- La2CeSn3Bi6 (C2/m): r²SCAN bulk modulus B_0 56 GPa
- CaRuAsF (P4/nmm): PET-MAD-S 1.6 (machine-learned potential) bulk modulus B_0 85 GPa
- SrAs2S6 (P-31m): PET-OMAD-S (machine-learned potential) bulk modulus B_0 49 GPa
- MgHfAs (Fmmm): r²SCAN bulk modulus B_0 87 GPa